{"compound": "silicon", "system": "aluminum interstitial", "method": "r2SCAN with HSE06 band edges", "remark": "a further charge may be stable; a lower state may be missing", "lowest stable charge [e]": 0.00}
{"compound": "vapor-phase GeH2 insertion into a bond of SiH4 producing GeH3SiH3", "method": "transition-state theory with Eckart tunneling on CCSD(T)//ωB97X-D3(BJ)", "remark": "the same calculation in ωB97M-V missed its lab check on rates; overstated, as the saddle lies below the reactants; may be far slower at low pressure; its basis overbinds saddles with such heavy atoms, so the barrier is probably too low", "log10 of the rate constant in cm³ molecule⁻¹ s⁻¹ (100 °C, high-pressure limit)": -10.4, "log10 of the rate constant in cm³ molecule⁻¹ s⁻¹ (200 °C, high-pressure limit)": -10.7, "log10 of the rate constant in cm³ molecule⁻¹ s⁻¹ (300 °C, high-pressure limit)": -10.9, "log10 of the rate constant in cm³ molecule⁻¹ s⁻¹ (400 °C, high-pressure limit)": -11.0}
{"compound": "pair of neutral Be and Nb atoms in vacuum", "system": "lowest electronic state found, spin-unrestricted", "method": "scalar-relativistic r2SCAN", "expectation value of S² (0.1 Å apart)": 3.75, "expectation value of S² (0.125 Å apart)": 3.75, "expectation value of S² (0.15 Å apart)": 3.75, "expectation value of S² (0.2 Å apart)": 3.75, "expectation value of S² (0.25 Å apart)": 3.75, "expectation value of S² (0.3 Å apart)": 3.75}
{"compound": "Σ3 (112)[1-10] STGB in fcc Au", "method": "DFT-r2SCAN", "remark": "not checked against measurements", "work of separation [J/m²]": 1.80}